VSe2 (P-3m1), sheet, 1 layer / PBE+D3(BJ) (remark: not the ground state) / DOS near E_F (about ±0.2 eV) 0.545 states/eV per atom / DOS spin polarization near E_F -15.19 % / maximum local spin moment 0.522 Bohr magnetons